DFT results

| Formula | Space group | Case | Functional | Remark | Result |
|---|---|---|---|---|---|
| monoclinic Hf<sub>2</sub>Fe<sub>7</sub> | No. 12 | - | r2SCAN | - | net spin moment 1.7 Bohr magnetons per atom |
| rhombohedral MgLa<sub>2</sub>SiS<sub>6</sub> | No. 148 | - | r2SCAN | - | average electron effective mass 0.82 m0 |
| monoclinic Ta<sub>3</sub>Pt<sub>2</sub>Ni | No. 11 | - | HSE06 | - | E<sub>form</sub> -0.5 eV/atom |
| rhombohedral Ba<sub>2</sub>SrCu<sub>3</sub>As<sub>3</sub> | No. 155 | - | r2SCAN | - | atomic volume 24 Å3/atom |
| rhombohedral Fe<sub>3</sub>Ni<sub>5</sub> | No. 166 | - | mBEEF | - | electronic DOS in a window of about ±0.2 eV centered on the Fermi energy 0.802 states/eV per atom; spin polarization near the Fermi level -65.56 %; largest on-site spin moment 2.800 μ_B |
| monoclinic ordered YSc<sub>0.5</sub>Al<sub>0.5</sub>N<sub>2</sub> | No. 12 | uniaxially strained by +1% along [010] | PBEsol | - | atomic volume 12 Å3/atom |
| rhombohedral GaAl<sub>4</sub>N<sub>2</sub>P<sub>3</sub> | No. 160 | - | PET-OMat-S (machine-learned potential) | - | bulk modulus 97 GPa |
| orthorhombic YWO<sub>4</sub> | No. 65 | +3% (010) biaxial strain, out-of-plane dimension fixed | TASK | - | electronic DOS in a window of about ±0.2 eV centered on the Fermi energy 0.419 states/eV per atom |
| triclinic CoRh<sub>3</sub>Sb<sub>4</sub>P<sub>4</sub> | No. 1 | at the lattice parameters of CoRh<sub>3</sub>As<sub>4</sub>P<sub>4</sub> | r2SCAN | doubtful | hole effective mass (harmonic mean over directions) 0.390 m0 |
| tetragonal LaMnNP | No. 129 | spin-paired calculation | OFR2 | - | electronic DOS in a window of about ±0.4 eV centered on the Fermi energy 0.616 states/eV per atom |
| orthorhombic Cs<sub>2</sub>TlBr<sub>3</sub> | No. 71 | - | r2SCAN | - | bulk modulus 14 GPa |
| tetragonal Cs<sub>2</sub>NaMnClF<sub>5</sub> | No. 107 | - | optB88-vdW | - | largest on-site spin moment 3.570 μ_B |